[HSE06+MBD-FI (on r2SCAN+D4's structures)] bismuth disulfide (BiS₂) (space group C2/m), scheme: MBD-FI, parts: layers: interlayer binding energy (HSE06+MBD-FI) = 20.3 meV Å⁻²